First-principles data

Crystal; Symmetry; Method; Remark; Energy of mixing from Mg2VO4 and Cd2VO4 in the C2/m structure [meV/atom]
MgCdVO4; Cm; optB86b-vdW+U; doubtful: it includes the strain energy of another functional's geometry; 15.31